## Ti4MnCo5 in P4/mmm
r2SCAN + SOC results
magnetic anisotropy constant: -0.37 MJ/m³
magnetic anisotropy energy: -0.050 meV per magnetic atom